Simulation summary

DFT (PBEsol) gives In<sub>2</sub>MnZr<sub>6</sub> (P-62m) an E<sub>form</sub> of -0.25 eV/atom.
PET-OMAD-S (machine-learned potential) gives AlPt<sub>5</sub> (P4/mmm) an E<sub>form</sub> of -0.39 eV/atom.
DFT (PBEsol) predicts that ordered Mg<sub>0.5</sub>Zn<sub>0.5</sub>BeSe<sub>2</sub> (P-42m) has an E<sub>form</sub> of -0.82 eV/atom.
SCAN gives LiLa<sub>5</sub>S<sub>8</sub> (I-4) (remark: doubtful: it includes the strain energy of another functional's geometry) an E<sub>form</sub> of -2.42 eV/atom.
r2SCAN+rVV10+SOC predicts that WSnS<sub>4</sub> (P2/m) has an E<sub>form</sub> of -0.55 eV/atom.
DFT (PBEsol) gives NbTi<sub>2</sub>C<sub>2</sub>Si (P-6m2) an E<sub>form</sub> of -0.84 eV/atom.
r2SCAN+rVV10 predicts that BiTiLaO<sub>6</sub> (P312) has an E<sub>form</sub> of -2.58 eV/atom.
DFT (r2SCAN) gives RuGe (R-3m) an E<sub>form</sub> of 0.20 eV/atom.
WC predicts that ordered Ge<sub>0.5</sub>Si<sub>0.5</sub>O<sub>2</sub> (P2<sub>1</sub>/c) (remark: doubtful: it includes the strain energy of another functional's geometry) has an E<sub>form</sub> of -2.17 eV/atom.
hybrid DFT (HSE06) predicts that NbNiSi (I4/mmm) (remark: doubtful: it includes the strain energy of another functional's geometry) has an E<sub>form</sub> of -0.75 eV/atom.
PET-OMat-S (machine-learned potential) predicts that LuOs2Al2B (P4/mmm) has an E<sub>form</sub> of -0.46 eV/atom.
optB88-vdW predicts that YAl<sub>2</sub> (I4/mmm) has an E<sub>form</sub> of -0.31 eV/atom. Measurements on YAl2 (Fd-3m) find a formation enthalpy of -151 kJ/mol (298 K).
DFT (r2SCAN) gives MgSiN2 (R-3m) an E<sub>form</sub> of -0.33 eV/atom.
PET-OMat-S (machine-learned potential) gives GaPd<sub>2</sub>Mg (P4/mmm) an E<sub>form</sub> of -0.70 eV/atom.
mBEEF predicts that IrLaAsO (P4/nmm) has an E<sub>form</sub> of -2.08 eV/atom.
PET-OMat-S (machine-learned potential) gives TiTa<sub>2</sub>GeSi<sub>5</sub> (C2) an E<sub>form</sub> of -0.45 eV/atom.